Formula & Symmetry & Theory & Remark & ΔE_mix vs. P-62m Sc3Hf3MnTe2 and P-62m Sc3Hf3MnSe2 [meV per atom] \\
\hline
Hf3MnSc3SeTe & No. 174 & HSEsol & doubtful: it includes the strain energy of another functional's geometry & -30.03 \\